At the r2SCAN level, Si on Y's site next to a vacancy of Y in cubic Y2O3 [Ia-3] (charge -2, C1 symmetry, local vibrational mode: the 3rd highest of 4, mainly a stretch of O-Si) (remark: its lab check passed, but had no case like this) shows a ²⁸Si→³⁰Si isotope shift of the harmonic frequency for the defect's Si atom of -8.3 cm⁻¹ and a Δω_harm (¹⁶O → ¹⁸O at an O site 1.69 Å from the defect Si) of -30.2 cm⁻¹.

According to r2SCAN, the hydrogen interstitial (Hᵢ) in CuAu-I ordered GaInAs₂ (In and Ga in alternate (001) planes (the real alloy is mostly random), charge +1, Cs symmetry, local vibrational mode: the 3rd highest of 3, a bend or wag of H across its bond to As) (remark: less sure, as it changed much in a smaller cell) has a harmonic frequency shift on replacing the defect's hydrogen with deuterium of -107.2 cm⁻¹ and a harmonic H/D frequency ratio with the defect's H replaced by D of 1.356.

According to r2SCAN, a vacancy of O next to interstitial H in monoclinic HfO2 [P21/c] (charge -2, at a 4-fold site of O, C1 symmetry, local vibrational mode: the 3rd highest of 3) (remark: may lie within the host's longitudinal optical band) has a Δω_harm (¹⁶O → ¹⁸O at an O site 2.23 Å from the defect H) of -6.9 cm⁻¹.

At the r2SCAN level, the oxygen-oxygen pair (Oᵢ–Oᵢ) in low quartz (SiO₂) (charge 0, C1 symmetry, local vibrational mode: the only one, mainly a stretch of O-O) (remark: its lab check passed, but had no case like this) shows a change in harmonic vibrational wavenumber when oxygen-18 replaces both oxygen-16 atoms of the defect of -92.4 cm⁻¹.

According to r2SCAN, Li on Ga's site in wurtzite GaN [P63mc] (charge 0, Cs but nearly C3v symmetry, local vibrational mode: the 4th highest of 5, in a phonon gap) (remark: its lab check passed, but had no case like this) has a change in harmonic vibrational wavenumber on substituting ⁶Li for ⁷Li in the defect of 10.1 cm⁻¹.

At the r2SCAN level, the carbon-aluminum pair (C(O)–Al(In)) in bixbyite In₂O₃ [#206] (charge +2, C1 symmetry, local vibrational mode: the 7th highest of 7, in a phonon gap) (remark: its lab check passed, but had no case like this; the structure may be metastable in r2SCAN) shows a harmonic isotope shift ν(¹³C) − ν(¹²C) for substitution of the defect C atom of -0.4 cm⁻¹.

According to r2SCAN, the gallium-nitrogen pair (Gaᵢ–N(O)) in monoclinic Ga₂O₃ (charge +2, at a 3-fold site of O and a 4-fold site of Ga, C1 but nearly Cs symmetry, local vibrational mode: the only one, mainly a stretch of Ga-N) (remark: its lab check passed, but had no case like this) has a Δω_harm (¹⁴N → ¹⁵N at the defect N) of -21.8 cm⁻¹.

At the r2SCAN level, the hydrogen-nitrogen pair (Hᵢ–N(Ge)) in diamond-cubic Ge (at the measured lattice, charge 0, C3v symmetry, local vibrational mode: the 4th highest of 4, 2-fold degenerate) shows a harmonic frequency shift on replacing the defect's hydrogen with deuterium of -5.5 cm⁻¹, a harmonic H/D frequency ratio with the defect's H replaced by D of 1.014 and a Δω_harm (¹⁴N → ¹⁵N at the defect N) of -11.5 cm⁻¹.

According to r2SCAN, the carbon-boron pair (Cᵢ–B(Si)) in Si-I (charge 0, C2v symmetry, local vibrational mode: the highest of 4, mainly a stretch of C-B) has a harmonic isotope shift ν(¹³C) − ν(¹²C) for substitution of the defect C atom of -22.4 cm⁻¹ and a harmonic vibrational frequency shift on substituting ¹⁰B for the defect's ¹¹B of 28.8 cm⁻¹.

At the r2SCAN level, Mg on Zn's site next to interstitial H in wurtzite ZnO [P63mc] (charge +1, Cs symmetry, local vibrational mode: the 4th highest of 7 found about its light atoms) (remark: its lab check passed, but had no case like this; may lie within the host's longitudinal optical band) shows a Δω_harm (²⁴Mg → ²⁶Mg at the defect Mg) of -5.4 cm⁻¹.

According to r2SCAN, the hydrogen-carbon pair (Hᵢ–C(Si)) in beta-Si₃N₄ (charge +1, C1 symmetry, local vibrational mode: the 3rd highest of 5, shared by the defect's C and H) has a harmonic isotope shift ν(¹³C) − ν(¹²C) for substitution of the defect C atom of -6.3 cm⁻¹ and a harmonic wavenumber shift Δν for ¹⁵N-for-¹⁴N substitution at one nitrogen atom 1.00 Å from the defect's hydrogen of -4.0 cm⁻¹.

At the r2SCAN level, interstitial N next to interstitial N in 4H-SiC [P63mc] (4H polytype, charge 0, C1 symmetry, local vibrational mode: the 2nd highest of 5 found about its light atoms, shared by the defect's N and N) shows a ¹⁴N → ¹⁵N isotope shift of the harmonic frequency with both defect N atoms substituted of -25.4 cm⁻¹.